DFT results

Calculations on YInSc2Al2N6 (Cm) with DFT-LDA (remark: doubtful: it includes the strain energy of another functional's geometry) yield a formation energy of -1.74 eV per atom.
Calculations on C2MoNb2Ta (P3m1, trigonal) with PET-OMAD-S (machine-learned potential) yield a formation energy of -0.48 eV per atom.